HgBiSbF$_8$ in #8 was studied in DFT (LDA) (remark: doubtful: it includes the strain energy of another functional's geometry), where its ΔE$_{mix}$ vs. C2/m HgBi$_2$F$_8$ and C2/m HgSb$_2$F$_8$ equals 8.936 meV atom⁻¹.